r2SCAN ΔSCF on r2SCAN+rVV10 geometries predicts that a surface Hf atom (bonded to 7 O, and to Cl of the adsorbate; 3.3 Å below the adsorbate-free surface's top heavy atom) beside intact adsorbed SiMe2Cl2 on a-HfO2 with OH coverage of 6.7 nm⁻² (coverage 0.84 per nm²) (remark: its lab check passed, but had no case like this; one small patch, and a learned potential made the glass; at best metastable, as a reacted form is lower; a bond of the surface opens; less sure for a transition metal in a compound) has a core-level Hf 4f7/2 binding-energy shift (relative to the substrate's own line) of 0.43 eV, an initial-state part of the Hf 4f7/2 shift (relative to the substrate's own line) of 0.44 eV and a final-state (screening) part of the Hf 4f7/2 shift (relative to the substrate's own line) of -0.01 eV.